aqueous-phase ligand substitution step [TiO(H₂O)₅]²⁺ + C₂H₄O₃ ⇄ [Ti(C₂H₃O₃)(OH)(H₂O)₄]²⁺ + H₂O, ligand, in any protonation state: glycolate
functional: ωB97M-V/C-PCM//B3LYP-D4 with no outer waters
remark: not checked against measurements, and ωB97M-V/SMD's mean absolute error on binding constants is 9.3 log units
log10 of the equilibrium constant at 25 °C: -0.7

[WO₂(HPO₄)(OH)(H₂O)₂]⁻ + H₃PO₄ = [WO₂(H₂PO₄)₂(OH)(H₂O)]⁻ + H₂O (aqueous), ligand, in any protonation state: phosphate
functional: DLPNO-CCSD(T)/CBS//B3LYP-D4 plus ωB97M-V/SMD solvation with no outer waters
remark: not checked against measurements, and ωB97M-V/SMD's mean absolute error on binding constants is 9.3 log units
log10 of the equilibrium constant at 25 °C: 6.7

Pt(OH)₄(H₂O)₂(aq) + H⁺ + HSO₄⁻ = Pt(SO₄)(OH)₂(H₂O)₃(aq) + H₂O, ligand, in any protonation state: sulfate
functional: ωB97M-V/SMD//B3LYP-D4 with 12 explicit outer waters
remark: not checked against measurements, and ωB97M-V/SMD's mean absolute error on binding constants is 2.5 log units
log10 of the equilibrium constant at 25 °C: 4.3
standard Gibbs energy of reaction at 25 °C: -24.8 kJ/mol

solution-phase reaction [WO₃(OH)]⁻ + C₆H₆O ⇌ [WO₂(C₆H₅O)(OH)₂]⁻ in water, ligand, in any protonation state: phenolate
functional: DLPNO-CCSD(T)/CBS//B3LYP-D4 plus ωB97M-V/SMD solvation with no outer waters
remark: not checked against measurements, and ωB97M-V/SMD's mean absolute error on binding constants is 9.3 log units
log10 of the equilibrium constant at 25 °C: -5.1

reaction [Sn(OH)₆]²⁻ + C₆H₆O₂ ⇌ [Sn(C₆H₄O₂)(OH)₄]²⁻ + 2 H₂O in aqueous solution, ligand, in any protonation state: catecholate
functional: ωB97M-V/C-PCM//B3LYP-D4 with no outer waters
remark: not checked against measurements, and ωB97M-V/SMD's mean absolute error on binding constants is 9.3 log units
log10 of the equilibrium constant at 25 °C: 13.3

solution-phase reaction [MoO₃(OH)]⁻ + C₆H₆O₃ ⇌ [MoO₃(C₆H₅O₃)(H₂O)]⁻ in water, ligand, in any protonation state: maltolate
functional: ωB97M-V/SMD//B3LYP-D4 with 12 explicit outer waters
remark: not checked against measurements, and ωB97M-V/SMD's mean absolute error on binding constants is 2.5 log units
log10 of the equilibrium constant at 25 °C: 3.3
standard Gibbs energy of reaction at 25 °C: -18.9 kJ/mol

conversion of [Sb(OH)₆]⁻ by C₆H₆O₂ into [Sb(C₆H₄O₂)(OH)₄]⁻ plus 2 H₂O in aqueous solution, ligand, in any protonation state: catecholate
functional: ωB97M-V/C-PCM//B3LYP-D4 with no outer waters
remark: not checked against measurements, and ωB97M-V/SMD's mean absolute error on binding constants is 9.3 log units
log10 of the equilibrium constant at 25 °C: 7.8

aqueous ligand exchange reaction [SiO₂(OH)₂]²⁻ + C₆H₆O₃ → [SiO₂(C₆H₅O₃)(OH)]²⁻ + H₂O, ligand, in any protonation state: maltolate
functional: ωB97M-V/SMD//B3LYP-D4 with no outer waters
remark: not checked against measurements, and ωB97M-V/SMD's mean absolute error on binding constants is 9.3 log units
log10 of the equilibrium constant at 25 °C: -1.7
standard Gibbs energy of reaction at 25 °C: 10.0 kJ/mol

[ReO₃(OH)(H₂O)](aq) + C₃H₄O₄ ⇌ [ReO₃(C₃H₃O₄)(H₂O)₂](aq), ligand, in any protonation state: malonate
functional: r2SCAN-D4/SMD//B3LYP-D4 with no outer waters
remark: not checked against measurements, and ωB97M-V/SMD's mean absolute error on binding constants is 9.3 log units
log10 of the equilibrium constant at 25 °C: -2.0

[Ge(OH)₅]⁻ + C₆H₆O₃ = [Ge(C₆H₅O₃)(OH)₄]⁻ + H₂O (aqueous), ligand, in any protonation state: maltolate
functional: LC-ωPBE-D3(BJ)/SMD//B3LYP-D4 with no outer waters
remark: not checked against measurements, and ωB97M-V/SMD's mean absolute error on binding constants is 9.3 log units
log10 of the equilibrium constant at 25 °C: 1.9

the aqueous equilibrium [MoO3(OH)]⁻ + C4H6O5 ⇌ [MoO2(C4H4O5)(OH)(H2O)]⁻, ligand, in any protonation state: L-malate
functional: LC-ωPBE-D3(BJ)/SMD//B3LYP-D4 with no outer waters
remark: not checked against measurements, and ωB97M-V/SMD's mean absolute error on binding constants is 9.3 log units
log10 of the equilibrium constant at 25 °C: 2.6

formation of [Zr(C₂H₄NO₂)(C₂H₅NO₂)(OH)(H₂O)₃]²⁺ from [Zr(C₂H₅NO₂)(OH)₂(H₂O)₄]²⁺ and C₂H₅NO₂ with release of 2 H₂O in aqueous solution, ligand, in any protonation state: glycinate
functional: r2SCAN-D4/SMD//B3LYP-D4 with 12 explicit outer waters
remark: not checked against measurements, and ωB97M-V/SMD's mean absolute error on binding constants is 2.5 log units
log10 of the equilibrium constant at 25 °C: 3.7